Simulation summary

When AlPdScZn [No. 216] is calculated with r2SCAN meta-GGA, the mean atoms-in-molecules (AIM) basin volume for Sc is 10.5 Å3, the mean atoms-in-molecules (AIM) basin volume for Pd is 23.9 Å3, the mean atoms-in-molecules (AIM) basin volume for Zn is 17.8 Å3 and the mean atoms-in-molecules (AIM) basin volume for Al is 11.8 Å3.

We ran r2SCAN meta-GGA on Al5IrRh4 [No. 123] and found that its mean imaginary part of the interband dielectric function from 800 to 2500 nm is 21.